First-principles data

PBEsol predicts that Cd3SeTe2 [I-4m2] (on the lattice of Hg3SeTe2) has a lowest optical phonon at the zone centre (negative if imaginary) of 33.38 cm⁻¹.

PET-MAD-S 1.6 (machine-learned potential) predicts that HgMg3S3Te [R3m, #160] has a lowest optical phonon at the zone centre (negative if imaginary) of 30.31 cm⁻¹.

MACE-MPA-0 (machine-learned potential) predicts that HfRh4Zn2Si [P4/mmm] has a lowest optical phonon at the zone centre (negative if imaginary) of 104.2 cm⁻¹.

EAM (force field) predicts that Ag7Pd2 [I4/mmm, #139] has a lowest optical phonon at the zone centre (negative if imaginary) of 36.21 cm⁻¹.

HSE06+D3(BJ) predicts that C8H9NSe [P-1] (at 1 GPa) has a lowest optical phonon at the zone centre (negative if imaginary) of 53.60 cm⁻¹.

PET-OMat-S (machine-learned potential) gives NbCoSn [P-62m] a lowest optical phonon at the zone centre (negative if imaginary) of -93.29 cm⁻¹.

MACE-MPA-0 (machine-learned potential) predicts that SrPbSi [Pnma, #62] has a lowest optical phonon at the zone centre (negative if imaginary) of 39.26 cm⁻¹.

MACE-MPA-0 (machine-learned potential) gives Ga8Te3Se [Amm2] a lowest optical phonon at the zone centre (negative if imaginary) of -73.88 cm⁻¹.

PET-MAD-S 1.6 (machine-learned potential) gives ScRu2P2 [I4/mmm, #139] a lowest optical phonon at the zone centre (negative if imaginary) of 148.7 cm⁻¹.

CAM-B3LYP gives α-NbO2 [I41/a, #88] (under an applied pressure of 6 GPa) a lowest optical phonon at the zone centre (negative if imaginary) of 75.32 cm⁻¹.

PBEsol gives FeCuSi [P63/mmc] (remark: not the ground state) a lowest optical phonon at the zone centre (negative if imaginary) of 73.08 cm⁻¹.

PET-OMat-S (machine-learned potential) predicts that AuAl3In2Se8 [P-4, #81] has a lowest optical phonon at the zone centre (negative if imaginary) of 20.72 cm⁻¹.